Calculated properties

crystal; system; theory; remark; stress along the loading direction at 17.25% strain [GPa]; stress along the loading direction at 18% strain [GPa]; stress along the loading direction at 21% strain [GPa]; stress along the loading direction at 24% strain [GPa]
substitutionally Si-doped Σ5 (210)[001] symmetric tilt GB in fcc Cu; GB coverage of one Si atom per 0.14 nm², uniaxial strain along the GB normal at 0 K with no lateral strain, 30-site bicrystal supercell, shortest dimension 3.6 Å, 12 Å between GBs, zero strain at the solute-free bicrystal length, positive in tension; DFT (PBEsol); not fully relaxed; 13.2; 13.1; 12.0; 11.5